Simulation summary

otherwise hydrogen-terminated Si(110) surface, reaction Si2Cl6(g) → Si2Cl5* + Cl* (dissociative adsorption) at two bonded surface atoms (bare Si and bare Si), cell area 1.25 nm² / r2SCAN+rVV10 (remark: so low a frequency is only rough) / lower bound on the magnitude of the unstable-mode frequency at the transition state: 107 cm⁻¹
α-cristobalite SiO2(101) with 4.9 single silanols per nm², reaction O-SiH(NMe2)2* + H2O → O-SiH(NMe2)(OH)* + HNMe2 (co-reactant's ligand exchange; following O-H* + SiH(NMe2)3 → O-SiH(NMe2)2* + HNMe2; the grafted Si is bonded to one O of the surface), 1.63 nm² cell / r2SCAN+rVV10 / νi(TS), lower bound: 93 cm⁻¹